DFT results

zinc-blende InP (space group F-43m), In on the P site (In(P)), charge +1, spin 3/2, about Td symmetry, nucleus: P with 4 In at 2.55 to 2.56 Å, 8.38 Å from the atom with the most spin, mean of 12 alike / DD-PBE0 on HSE06 geometries (remark: the isotropic part lacks core polarization) / isotropic ³¹P hyperfine coupling a 6.80 MHz / axial ³¹P hyperfine coupling b (A∥ = a + 2b) 1.84 MHz